{"formula": "Al2 N3 Sc1", "sg": "#164", "case": "(10-10)-oriented surface, thickness t = 9.1 Å", "xc": "BLYP", "ionisation energy [eV]": 3.70}
{"formula": "Hf1 Se6 Zr2", "sg": "#12", "case": "atomically thin sheet, 1 ML", "xc": "DFT-LDA", "ionisation energy [eV]": 5.64}
{"formula": "indium(II) telluride (InTe)", "case": "Sn_In in a sheet, 1/18 substitution", "xc": "HSE06 hybrid DFT", "ionisation energy [eV]": 4.22}
{"formula": "SiO2", "sg": "Pna21", "case": "(010) surface, 14.2 Å film", "xc": "SCAN", "ionisation energy [eV]": 8.43, "lab value": "SiO2 (amorphous): ionisation energy = 9.4 eV"}
{"formula": "Li4AgCuSb2", "sg": "R3m", "case": "(11-20) surface, 4.6 Å film", "xc": "r2SCAN+D4", "ionisation energy [eV]": 3.22}
{"formula": "In2 P1 Sb1", "sg": "#156", "case": "(11-20)-oriented surface, thickness t = 4.4 Å", "xc": "r2SCAN meta-GGA", "ionisation energy [eV]": 5.46}
{"formula": "aluminium phosphide (AlP)", "case": "film with its surfaces parallel to the (110) planes, thickness ≈ 12 Å, N substituted for the outermost P", "xc": "DFT (PBE)", "ionisation energy [eV]": 4.80}
{"formula": "BaSnF4", "sg": "P4/nmm", "case": "sheet, 2 layers", "xc": "PBE+D3(BJ)", "ionisation energy [eV]": 5.57}
{"formula": "magnesium ditantalate (MgTa2O6)", "sg": "#136", "case": "(100)-oriented surface, thickness t = 9.5 Å", "xc": "DFT (PBE)", "ionisation energy [eV]": 8.05}
{"formula": "B1 yttrium mononitride", "case": "(110)-oriented surface, thickness t = 8.7 Å", "xc": "SCAN", "ionisation energy [eV]": 2.69}
{"formula": "tetragonal germanium oxide", "case": "(100)-oriented surface, thickness t = 6.6 Å", "xc": "revPBE+D3(BJ)", "ionisation energy [eV]": 8.34}
{"formula": "Al1 N2 Sc1", "sg": "#141", "case": "(001)-oriented surface, thickness t = 8.4 Å", "xc": "RPBE", "ionisation energy [eV]": 3.63}
{"formula": "S1 Se1 Sn1", "sg": "#156", "case": "atomically thin sheet, 1 ML", "xc": "HSE06@PBE", "remark": "doubtful", "ionisation energy [eV]": 6.44}
{"formula": "carborundum (SiC)", "sg": "#12", "case": "(100)-oriented surface, thickness t = 10.0 Å", "xc": "r2SCAN+D3(BJ)", "ionisation energy [eV]": 4.31, "lab value": "SiC (phase not stated): ionisation energy = 6.46 eV (p-type; sum of electron affinity and band gap)"}
{"formula": "orthorhombic indium(II) sulfide", "sg": "#58", "case": "(001)-oriented surface, thickness t = 7.9 Å", "xc": "DFT (PBE)", "ionisation energy [eV]": 5.53}
{"formula": "silver(I) chloride (AgCl)", "case": "film with its surfaces parallel to the (001) planes, film thickness ~11 Å", "xc": "DFT (PBEsol)", "ionisation energy [eV]": 5.45}
{"formula": "Hf1 O10 Zr4", "sg": "#87", "case": "(101)-oriented surface, thickness t = 8.5 Å", "xc": "DFT-LDA", "ionisation energy [eV]": 6.67}
{"formula": "Ge2N2O", "sg": "Cmc21", "case": "(010) surface, 8.8 Å film", "xc": "HSE06@PBE", "ionisation energy [eV]": 7.47}
{"formula": "cuprous chloride (CuCl)", "case": "film with its surfaces parallel to the (110) planes, thickness ≈ 9 Å, I substituted for the outermost Cl", "xc": "WC", "ionisation energy [eV]": 4.47}
{"formula": "wurtzite ZnS", "sg": "P63mc", "case": "(11-20) surface, 3.8 Å film", "xc": "r2SCAN+rVV10", "ionisation energy [eV]": 6.56, "lab value": "ZnS (phase not stated): ionisation energy = 7.5 eV"}
{"formula": "CdCl2", "sg": "R-3m", "case": "sheet, 2 layers", "xc": "r2SCAN+D3(BJ)", "ionisation energy [eV]": 8.35}
{"formula": "zirconium chloronitride (ZrNCl)", "case": "atomically thin sheet", "xc": "PBE0@PBE", "ionisation energy [eV]": 7.69}
{"formula": "orthorhombic magnesium germanium nitride", "case": "(100)-oriented surface, thickness t = 8.3 Å", "xc": "DFT (PBE)", "ionisation energy [eV]": 4.85}
{"formula": "zirconium titanate (ZrTiO4)", "sg": "#51", "case": "(100)-oriented surface, thickness t = 3.9 Å", "xc": "HSE06 hybrid DFT", "ionisation energy [eV]": 8.15}